formula, system, theory, remark, aluminum 2p3/2 core-electron binding energy shift (ΔCEBE) from the same level in the substrate [eV], "Al 2p3/2 CLS in the initial-state approximation, relative to the substrate peak [eV]"
"AlN(0001), with three F for every four top Al atoms", "surface Al atom (bonded to 3 N and F; 1.8 Å below the adsorbate-free surface's top heavy atom; one of 2 alike) beside intact adsorbed H2S, coverage 1.00 per nm²", r2SCAN ΔSCF on r2SCAN+rVV10 geometries, "its lab check passed, but had no case like this; the slab has an unscreened polarization field; the slab's own field lowers the top's lines by roughly 0.55 eV against the substrate's; a bond of the surface opens", 0.90, 0.61